r²SCAN with HSE06's shift predicts that GeTeS glass (atomic ratio Ge:Te:S = 25:60:15) (remark: a learned potential made the glass; this method failed a lab check: Tauc gap, between like materials) has a calculated Tauc gap of 0.770 eV.
r²SCAN with HSE06's shift predicts that GeAsSbSe glass (atomic ratio Ge:As:Sb:Se = 43:22:5:30) (remark: a learned potential made the glass; this method failed a lab check: Tauc gap, between like materials) has a calculated Tauc gap of 0.538 eV.
r²SCAN with HSE06's shift gives Hf–Ta–O glass (24 at.% Hf, 8 at.% Ta and 68 at.% O) (remark: a learned potential made the glass) a calculated Tauc gap of 5.03 eV and an index of refraction (n) for 633 nm light of 2.110.
r²SCAN with HSE06's shift predicts that Si–Zr–O–N glass (40.3 at.% Si, 2.1 at.% Zr, 2.9 at.% O and 54.7 at.% N) (remark: a learned potential made the glass) has a calculated Tauc gap of 3.65 eV and an index of refraction (n) for 633 nm light of 2.062.